Calculated properties

When subsurface interstitial O under the Rh(111) surface (the most weakly bound atom of an adsorbed layer of 14.2 O atoms/nm² (8 per cell), with the others left on the surface, most stable site up to 2.15 Å deep) is calculated with r2SCAN+rVV10 on rescaled rev-vdW-DF2 geometries (remark: the same calculation in rev-vdW-DF2 missed its lab check on pure metals; the slab may have a lower magnetic state), the energy relative to the adsorbed state O* is 1.42 eV.
We ran rev-vdW-DF2 on O at a subsurface interstitial site of the C54-phase TiSi2(131) surface terminated by both Si and Ti (axes a < b < c, the most weakly bound atom of an adsorbed layer of 9.5 O atoms/nm² (7 per cell), with the others left on the surface, most stable site 2.15 to 4.3 Å deep) (remark: this method missed its lab check on pure metals) and found that its energy relative to the adsorbed state O* is 2.06 eV.
We ran BEEF-vdW on rescaled rev-vdW-DF2 geometries on an interstitial oxygen impurity just beneath the (111) face of palladium (O coverage 15.1 atoms/nm² (9 per cell), most weakly bound atom at its most stable site 2.15–4.3 Å below the surface, the rest staying adsorbed) (remark: the same calculation in rev-vdW-DF2 missed its lab check on pure metals; metastable, as a structure with a displaced host atom lies over 1 eV lower; reference state: metastable, as a structure with a displaced host atom lies over 1 eV lower) and found that its energy relative to the adsorbed state O* is -0.61 eV.
When an interstitial oxygen impurity just beneath the (10-10) face of ruthenium (O coverage 4.3 atoms/nm² (3 per cell), most weakly bound atom at its most stable site 2.15–4.3 Å below the surface, the rest staying adsorbed) is calculated with BEEF-vdW on rescaled rev-vdW-DF2 geometries (remark: the same calculation in rev-vdW-DF2 missed its lab check on pure metals), the energy relative to the adsorbed state O* is 3.78 eV.
We ran RPBE on rescaled rev-vdW-DF2 geometries on O absorbed interstitially just under the Al-terminated NiAl(100) surface (O coverage 4.5 atoms/nm² (3 per cell), most weakly bound atom at its most stable site 2.15–4.3 Å below the surface, the rest staying adsorbed) (remark: the same calculation in rev-vdW-DF2 missed its lab check on pure metals; the layer reconstructs the surface, and other reconstructions may be lower; metastable, as a structure with a displaced host atom lies lower) and found that its energy relative to the adsorbed state O* is 3.09 eV.
We ran r2SCAN+rVV10 on rescaled rev-vdW-DF2 geometries on interstitial O in the subsurface region of the Si-terminated MnP-type RhSi(011) surface (axis convention b < a < c, 5.1 O atoms per nm² (4 per cell), most weakly bound atom in the most stable subsurface site at 2.15–4.3 Å, other atoms of the layer left on the surface) (remark: the same calculation in rev-vdW-DF2 missed its lab check on pure metals; a host atom moved far off its site; reference state: metastable, as a structure with a displaced host atom lies lower) and found that its energy relative to the adsorbed state O* is 2.08 eV.
We ran RPBE on rescaled rev-vdW-DF2 geometries on Si-terminated hexagonal MoSi2(10-11) with subsurface interstitial O (O coverage 9.8 atoms/nm² (7 per cell), most weakly bound atom at its most stable site 2.15–4.3 Å below the surface, the rest staying adsorbed) (remark: the same calculation in rev-vdW-DF2 missed its lab check on pure metals; the layer reconstructs the surface, and other reconstructions may be lower) and found that its energy relative to the adsorbed state O* is 3.57 eV.
When O absorbed interstitially just under the Si-terminated TaSi2(10-12) surface (O coverage 9.8 atoms/nm² (10 per cell), most weakly bound atom at its most stable site 2.15–4.3 Å below the surface, the rest staying adsorbed) is calculated with RPBE on rescaled rev-vdW-DF2 geometries (remark: the same calculation in rev-vdW-DF2 missed its lab check on pure metals; reference state: metastable, as a structure with one of the layer's atoms under the surface lies lower), the energy relative to the adsorbed state O* is 2.98 eV.